[r²SCAN] tetragonal Ga3PAs2 in #119, (001) in-plane biaxial strain of -1.2%: E_strained − E_unstrained = 2.843 meV per atom, half-trace of the in-plane stress tensor (compression negative) = -1.660 GPa
[HISS] rhombohedral ordered Hg0.4Zn0.6S0.2Te0.8 in #160: calculated Eg^dir = 0.821 eV, orientationally averaged effective hole mass (harmonic average) = 0.201 m_0
[r²SCAN] monoclinic IrRu in #12: density = 17.59 g cm⁻³, average nearest-neighbor distance = 2.663 Å, lattice parameter a = 9.826 Å, lattice constant b = 2.718 Å, lattice constant c = 4.722 Å, angle β between the conventional lattice vectors a and c = 118.5 deg
[GFN1-xTB (tight binding)] trigonal TaWMo2S8 in #156, (0001) in-plane biaxial strain of +1.5% (remark: doubtful: it relaxed to a cell whose proportions differ from the given one's by over 8%; without LO-TO splitting): ω_max(Γ) = 429 cm^-1
[r2SCAN+D3(BJ)-ATM] tetragonal ordered AgCl0.75Br0.25 in #121: ΔHf = -0.58 eV/atom
[GGA-PBEsol] tetragonal YPt3P in #99: atomic volume = 17.0 Å3/atom
[vdW-DF3-opt1] orthorhombic WRh2Cu in #69: calculated electronic band gap = 0.00 eV
[r2SCAN+SOC] orthorhombic Cu2ZnGeS2Se2 in #42: atomic volume = 20.1 Å3/atom
[r²SCAN] hexagonal ZrNi3Si2 in #191: calculated electronic band gap = 0.00 eV
[r²SCAN] B19 VPt in Pmma, +1.6% uniaxial strain along [010]: distance from platinum to the furthest atom in its first coordination sphere = 2.788 Å, average transverse strain = -0.342 %
[vdW-DF-cx] monoclinic ScNbO4 in #15 (remark: doubtful): orientationally averaged effective hole mass (harmonic average) = 2.391 m_0
[GGA-PBEsol] tetragonal Hf5BN4 in #87, under 6 GPa: DOS near EF (about ±0.2 eV) = 0.248 states/eV per atom
[HISS] In3AlAsSb3 in R3m: calculated electronic band gap = 0.51 eV
[HSE] orthorhombic ordered Al0.5Ga1.5CO in #42: atomic volume = 11.9 Å3/atom
[PET-OMat-S+D3(BJ) (machine-learned potential)] rhombohedral MgSc2Se4 in #166: ΔHf = -1.33 eV/atom
[HSE] orthorhombic TaPd2 in #63, (001) in-plane biaxial strain of +1.6% (remark: doubtful; without LO-TO splitting): ω_max(Γ) = 215 cm^-1